We ran r²SCAN on one aluminum and one titanium atom with their lattice sites swapped in Heusler Co₂TiAl (charge: 0) and found that its E_f (close antisite pair) is 1.39 eV.
When one germanium and one tellurium atom with their lattice sites swapped in ZrGeTe in P4/nmm (charge: 0) is calculated with r²SCAN, the E_f (close antisite pair) is 2.51 eV.